Computed values

Crystal, Symmetry, System, Functional, Remark, Result
clean ruthenium (0001) surface, -, "reaction Hf(OtBu)4 → Hf(OtBu)3* + OtBu* (Hf(OtBu)4 = tetrakis(tert-butoxo)hafnium) at a full inhibitor layer of (dimethylamino)trimethylsilane (bound by SiMe3(NMe2) → SiC5H14N* + ½ H2; 1.9 per nm²), less one molecule per cell,, 1.57 nm² cell", r2SCAN+rVV10, an unconfirmed saddle, Hf–O distance between the reacting atoms in the transition state 3.48 Å; O–Ru distance between the reacting atoms in the transition state 2.06 Å
"free-standing α-Al2O3(10-10) slab (corundum, R-3c) with 12 cation layers", -, "indexed on a 4.8 × 4.8 × 13.0 Å cell, with 3 HF taken up on each face per 62 Å² cell", r2SCAN+rVV10, not checked against measurements, mean QTAIM charge of the cations in cation plane 1 from the surface (top and bottom averaged) 2.51 e; mean QTAIM charge of the cations in cation plane 2 from the surface (top and bottom averaged) 2.52 e; mean QTAIM charge of the cations in cation plane 3 from the surface (top and bottom averaged) 2.52 e; mean QTAIM charge of the cations in cation plane 4 from the surface (top and bottom averaged) 2.52 e; mean QTAIM charge of the cations in cation plane 5 from the surface (top and bottom averaged) 2.52 e; mean QTAIM charge of the cations in cation plane 6 from the surface (top and bottom averaged) 2.52 e
CH3OH on Si-terminated Mo5Si3(110), -, -, r2SCAN+rVV10//rev-vdW-DF2, the same calculation in rev-vdW-DF2 missed its lab check on binding energies, "ΔG_ads (harmonic approximation, 200 °C, 10 Pa) 0.47 eV; ΔG_ads (harmonic approximation, 300 °C, 10 Pa) 0.72 eV; ΔG_ads (harmonic approximation, 400 °C, 10 Pa) 0.96 eV"
Pd solute at the CSL-matched Cu(111)‖Ru(0001) interface, -, "one solute atom per 0.72 nm², matched at 13:12 surface cells, rotated by 16.1°, Ru strained by -2.7% and -2.7%", DFT-PBEsol, "the same calculation in r2SCAN missed its lab check; an idealized interface, with no sites tried inside the Ru; the conductor would break within itself first", "ΔW_sep per solute atom (Rice-Wang), solute on the Cu fracture surface, negative for embrittlement -0.17 eV"
otherwise H-passivated Si(001)-(2×1) surface, -, "band of the antisymmetric deformation of GeH3 bonded to Ge (2 modes per cell) at the reacting site after the step GeH4(g) → GeH3* + H* (at the two atoms of one dimer (bare Si and bare Ge)), 2.4 nm² cell", rev-vdW-DF2, not checked against measurements; the product may have lower forms, per-cell infrared absorption intensity for light polarized normal to the surface 2.9 km/mol
otherwise H-saturated Si(110), -, "reaction Br* + H* → HBr(g) (recombinative desorption) at two top atoms that surface each other across a trough (Ge-Br and Ge-H), 1.25 nm² cell", r2SCAN+rVV10, -, zero-point energy correction to the reaction energy to the separated products -0.08 eV
amorphous phase of In-Ga-Zn-O with 1:1:4 cation stoichiometry, -, "O atom (bonded to 1 Ga and 2 Zn; 3.06 Å from the defect) at an O vacancy holding one H (charge -1; as H on metal; the missing O was bonded to 4 Zn; nearest metals Zn at 1.5 Å, Zn at 1.7 Å, In at 2.1 Å, Zn at 2.7 Å and Zn at 3.3 Å)", LAK on r2SCAN geometries, "such values missed their lab check; a learned potential made the glass; it may ionize in a larger cell; metals trap two of the electrons, and in HSE06 such forms are almost never as stable as charge +1", electric quadrupole coupling constant C_Q of the O-17 nucleus 4.72 MHz
4H-SiC, P63mc, "interstitial W, in the growth that favours it most, with chemical potentials relative to the elements of -0.15 eV for W", r2SCAN with HSE06 band edges, a lower state may be missing; an unsure finite-size correction; not checked against measurements, defect formation energy at the valence band maximum (q = +4) 6.03 eV; defect formation energy at the valence band maximum (q = +3) 6.26 eV